CaF$_{2}$(111)/BiO$_{2}$(111) interface by r2SCAN+rVV10 with HSE06 band edges -> band offset VBM(CaF$_{2}$) − VBM(BiO$_{2}$) -2.17 eV, band offset CBM(CaF$_{2}$) − CBM(BiO$_{2}$) 5.01 eV
BaNb4O11 (P6322) by r2SCAN -> magnetization M 0.0 μB/atom
ScSb(100) contact to Zn$_{2}$SnO$_{4}$(010) [spinel (110)] by r2SCAN+rVV10 with HSE06 band edges (remark: this method failed a lab check: a barrier's change between two metals on one substrate) -> Schottky barrier height for electrons -0.0667 eV, Schottky barrier height for holes 2.88 eV
ZnGa$_{2}$Se$_{4}$(100) on top of SrTiO$_{3}$(100) by r2SCAN+rVV10 -> ideal work of separation 0.319 J m⁻², minimum atom–atom distance between film and substrate 3.01 Å, dipole-induced potential shift at the interface 0.685 eV
interface of Ge with SiGe (56.25% Ge), (001) orientation, at the in-plane lattice constant of Si$_{0.1875}$Ge$_{0.8125}$ by HSE06 + spin-orbit coupling -> band offset CBM(Si$_{0.4375}$Ge$_{0.5625}$) − CBM(Ge) -0.240 eV, band offset VBM(Ge) − VBM(Si$_{0.4375}$Ge$_{0.5625}$) 0.350 eV, calculated band gap E$_{g}$ of Ge 0.710 eV, calculated band gap E$_{g}$ of Si$_{0.4375}$Ge$_{0.5625}$ 0.819 eV
hexagonal NZr(10$\bar{1}$0) surface (#194) by r2SCAN -> WF 3.1 eV; vs observed: NZr (Fm-3m): work function = 3.9 eV
DyCo2Si2 (I4/mmm) by r2SCAN -> bulk modulus B$_{0}$ 160 GPa
Fm-3m Na2Te(110) on I-43d Bi4Ge3O12(110) by r2SCAN+rVV10 with HSE06 band edges -> band offset VBM(Na$_{2}$Te) − VBM(Bi$_{4}$Ge$_{3}$O$_{12}$) 1.80 eV, band offset CBM(Na$_{2}$Te) − CBM(Bi$_{4}$Ge$_{3}$O$_{12}$) -0.0584 eV